| Compound | Space group | Case | Method | Remark | Result |
|---|---|---|---|---|---|
| orthorhombic AlSc₄Y₂N₇ | Imm2, orthorhombic | uniaxial strain ε = +1% along [100] | PET-OMAD-S (machine-learned potential) | - | energy relative to the unstrained cell 1.276 meV/atom; uniaxial stress, positive in tension 3.463 GPa |
| In3GaSe2S2 | R3m | +2.4% biaxial strain in the (0001) plane, other dimensions held | MACE-MPA-0+D3(BJ) (machine-learned potential) | - | energy relative to the unstrained cell 9.920 meV/atom; mean in-plane stress, positive in tension 2.298 GPa |
| rhombohedral Co₇Mo₃Ti₃ | R3m, rhombohedral | (112̄0)-plane biaxial strain: +1.5%, cell clamped out of plane | DFT (PBEsol) | doubtful | energy relative to the unstrained cell 9.052 meV/atom |
| CoAuSe4 | P21/c | +1% biaxial strain in the (001) plane | PET-MAD-S 1.6 (machine-learned potential) | - | energy relative to the unstrained cell 1.770 meV/atom; mean in-plane stress, positive in tension 1.433 GPa |
| W6Mo | R-3 | +3% biaxial strain in the (0001) plane | DFT (PBE) | - | energy relative to the unstrained cell 45.65 meV/atom; mean in-plane stress, positive in tension 14.69 GPa |
| tetragonal trimolybdenum phosphide | I4̄2m, tetragonal | (001) in-plane biaxial strain of +1% | PET-OMAD-S (machine-learned potential) | - | energy relative to the unstrained cell 3.350 meV/atom; mean in-plane stress, positive in tension 3.725 GPa |
| t-barium tetrafluorostannate | - | uniaxial strain ε = +3% along [110] | PET-OMat-S+D3(BJ) (machine-learned potential) | - | energy relative to the unstrained cell 1.796 meV/atom; uniaxial stress, positive in tension 1.118 GPa |
| trigonal ZnMgO₂ | P3m1, trigonal | (0001)-plane biaxial strain: +3%, cell clamped out of plane | rigid-ion Morse (force field) | - | energy relative to the unstrained cell 19.39 meV/atom; mean in-plane stress, positive in tension 8.133 GPa |
| orthorhombic Ti₂HfBa₃O₉ | Pmm2, orthorhombic | (001) in-plane biaxial strain of +0.8% | DFT (PBE) | - | energy relative to the unstrained cell 1.497 meV/atom; mean in-plane stress, positive in tension 2.354 GPa |
| orthorhombic TiHfZrSr₃O₉ | Amm2, orthorhombic | (100) in-plane biaxial strain of -1.5% | r2SCAN meta-GGA | - | energy relative to the unstrained cell 7.616 meV/atom; mean in-plane stress, positive in tension -6.087 GPa |
| Ni2In3 | P-3m1 | +1.5% biaxial strain in the (11-20) plane, other dimensions held | MACE-MPA-0 (machine-learned potential) | - | energy relative to the unstrained cell 5.130 meV/atom; mean in-plane stress, positive in tension 2.874 GPa |
| HgSiNP | P3m1 | +0.75% uniaxial strain along [11-20] | rSCAN | - | energy relative to the unstrained cell 0.383 meV/atom; uniaxial stress, positive in tension 0.965 GPa |